DFT results

Within PBEsol+SOC, the (100) surface of Cs2NiBr5 [I4mm] (7.5 Å film) (remark: doubtful: it includes the strain energy of another functional's geometry) is found to have a surface energy σ of 0.11 J m⁻².
Within DFT-HSE06, the (100) surface of Ca3Al2Si2 [Immm] (10.2 Å film) (remark: doubtful: it includes the strain energy of another functional's geometry) is found to have a surface energy σ of 1.22 J m⁻².
NiSeO3 (100) [Pnma, No. 62] (8.8 Å thin film) was studied in PET-OMat-S (machine-learned potential) (remark: not the ground state), where its surface energy σ equals 0.56 J m⁻².
Within DFT-r2SCAN, the (110) surface of Ta8Sn [I4/mmm] (20.8 Å film) is found to have a surface energy σ of 3.01 J m⁻².
Within DFT-HSE06, ZrAuAl2 (001) [Cmcm, No. 63] (13.4 Å thin film) (remark: doubtful: it includes the strain energy of another functional's geometry) is found to have a surface energy σ of 1.75 J m⁻².
Bi2InS4Cl (010) [C2/m, No. 12] (9.7 Å thin film) was studied in DFT-r2SCAN, where its surface energy σ equals 0.48 J m⁻².
Ba3Sr (100) [C2/m, No. 12] (15.3 Å thin film) was studied in r2SCAN+D3(BJ)+SOC (remark: doubtful: it includes the strain energy of another functional's geometry), where its surface energy σ equals 0.36 J m⁻².
Within DFT-PBEsol, Cd3HgSeTe3 (010) [Cm, No. 8] (11.3 Å thin film) is found to have a surface energy σ of 0.24 J m⁻².
Nb8In (100) [I4/mmm, No. 139] (4.9 Å thin film) was studied in DFT-r2SCAN, where its surface energy σ equals 2.66 J m⁻².
Within DFT-PBEsol, CaTa2O6 (010) [C2/m, No. 12] (3.8 Å thin film) is found to have a surface energy σ of 0.83 J m⁻².
YPtPdIn (110) [F-43m, No. 216] (4.7 Å thin film) was studied in r2SCAN+SOC, where its surface energy σ equals 1.02 J m⁻².
Sc2ZrO (11-20) [P6_3/mmc, No. 194] (6.3 Å thin film) was studied in DFT-r2SCAN, where its surface energy σ equals 1.47 J m⁻².